Bi3Se4 in R-3m, two-dimensional structure, 2-layer slab by r²SCAN+D4 => cleavage energy 0.23 J m⁻²
orthorhombic SiP in Cmc21, two-dimensional structure, 2-layer slab by r²SCAN+D3(BJ) => cleavage energy 0.31 J m⁻²